NdRbSSe (R3m) by r²SCAN+rVV10 -> Nd–S nearest-neighbor distance 2.87 angstrom, Nd–Se nearest-neighbor distance 2.97 angstrom, Rb–S nearest-neighbor distance 3.36 angstrom
CoF₁₂O₄S₂Sb₂ (P-1) by r²SCAN+U+rVV10 -> effective mass of electrons 7.50 m_0
BaC₂O₆Zn (R-3) by HSE -> computed minimum vertical gap between the valence and conduction bands 5.86 eV, computed Eg (with SOC) 5.86 eV
ErO₆RhSr₃ (R-3c) by r²SCAN -> main component Vzz of the EFG tensor at O 7.95 ×10²¹ V/m², quadrupole asymmetry parameter for oxygen 0.15, O quadrupolar coupling constant CQ (absolute value) 4.92 MHz, highest NQR transition frequency for O 1.47 MHz